## HgZn4Te5 (Imm2), (100) surface, 8.7 Å film
DFT-r2SCAN results
electron affinity: 3.52 eV

## (001) zirconium pyrophosphate surface (Pnnm), 10.9 Å thin film
DFT-HSE06 results
electron affinity: 4.83 eV

## RhNaRb2Br6, (10-10) film, film thickness ~13 Å, plane indexed on the ordered lattice
DFT-HSE06 results
electron affinity: 3.21 eV

## (110) ZnMg2N2 surface (I4/mmm), 8.8 Å thin film
DFT-r2SCAN results
electron affinity: 3.22 eV

## Al2GaN3, (010) film, ~14 Å slab cut parallel to the {110} planes of the cubic parent structure
DFT-HSE06 results
electron affinity: 2.78 eV

## (110) Bi2SnZn surface (I-42d), 9.1 Å thin film
HSE12s results
electron affinity: 4.23 eV

## (100) Tl3AgTe2 surface (P2_1/c), 9.9 Å thin film
sX-LDA results
electron affinity: 3.81 eV

## (001) RbSb surface (P2_12_12_1), 12.7 Å thin film
DFT-r2SCAN results
electron affinity: 1.16 eV

## ordered MoS1.2Se0.8 (Cm), sheet, 2-layer
r²SCAN+D3(BJ) results
electron affinity: 4.23 eV

## (010) ordered Mg0.5Hg0.5S surface (Cm), 4.1 Å thin film
DFT-PBEsol results
electron affinity: 3.96 eV

## In2GaPSb2 (I-4m2), (100) surface, 4.4 Å film
DFT (LDA) results
electron affinity: 4.00 eV

## (100) AlBN2 surface (P-4m2), 12.6 Å thin film
HSE12s results
electron affinity: 2.77 eV

## (100) ordered Mg0.2Cd0.8O surface (I-4), 3.9 Å thin film
DFT-r2SCAN results
electron affinity: 4.84 eV

## Hf2S3Se (Pm), sheet, 1 layer
r²SCAN+D3(BJ) results
electron affinity: 5.07 eV

## InGeS3 (P-31m), sheet, 1 layer
HISS results
electron affinity: 4.11 eV

## (100) TlK2PO4 surface (Imm2), 5.7 Å thin film
DFT-r2SCAN results
electron affinity: 0.32 eV

## BiSn3LiTe5, (11-20) film, thickness: approx. 9 Å, indexing: ordered cell, substitution: Ge for outermost Sn
DFT-r2SCAN results
electron affinity: 4.07 eV

## (110) ferroelectric orthorhombic zirconium dioxide surface, 7.3 Å thin film
r²SCAN+D3(BJ)-ATM results
electron affinity: 1.92 eV
measured: ZrO2 (phase not stated): electron affinity 2.5 eV

## CoKCl3, (10-10) film, thickness: approx. 12 Å, indexing: ordered cell, substitution: Rb for outermost K
DFT-HSE06 results
remark: doubtful
electron affinity: 2.47 eV

## NaAg2TlSe2 (P-3m1), (11-20) surface, 11.1 Å film
WC results
electron affinity: 4.15 eV

## VNa2KSe4, (100) film, thickness: approx. 11 Å, indexing: ordered cell, substitution: Te for outermost Se
DFT-r2SCAN results
electron affinity: 4.77 eV

## CdZnSSe (Pmn21), (100) surface, 4.0 Å film
DFT-r2SCAN results
electron affinity: 3.40 eV

## (110) Ga2MgGeO6 surface (C2/c), 12.9 Å thin film
DFT (LDA) results
electron affinity: 5.43 eV

## (100) Sr3AsSb surface (Pmmn), 9.5 Å thin film
DFT-HSE06 results
electron affinity: 2.48 eV

## KAuC2 (P4/mmm), (110) surface, 12.0 Å film
optB88-vdW results
electron affinity: 3.26 eV

## (100) CsBr2 surface (I4/mmm), 12.2 Å thin film
DFT-r2SCAN results
electron affinity: 4.00 eV

## (010) scandium(III) selenide surface (P2_1/m), 9.5 Å thin film
DFT-PBEsol results
electron affinity: 4.42 eV

## Nb2Te3 (P21/m), (110) surface, 9.5 Å film
DFT-PBEsol results
electron affinity: 3.71 eV

## AcHO2 (P21/m), (100) surface, 4.3 Å film
DFT-HSE06 results
electron affinity: 1.20 eV

## TeAsCl (P63mc), sheet, 1 layer
r²SCAN+D3(BJ) results
remark: doubtful
electron affinity: 5.29 eV

## Sn4GeS5Se5, V_S^0 (site 2 of 5) in a sheet, periodic cell with 30 atoms
HSEsol results
remark: doubtful
electron affinity: 5.09 eV

## (101) tetragonal lanthanum niobate surface, 14.6 Å thin film
HSE12s results
electron affinity: 0.92 eV